Simulation summary

Calculations on gamma-TiCu [P4/nmm] with DFT-r2SCAN yield a theoretical energy gap of 0.00 eV.

With DFT-PBEsol, we obtain for the (010) surface of monoclinic MgCdZn<sub>2</sub>O<sub>4</sub> [Cm] (5.0 Å thick film) a theoretical energy gap of 1.52 eV.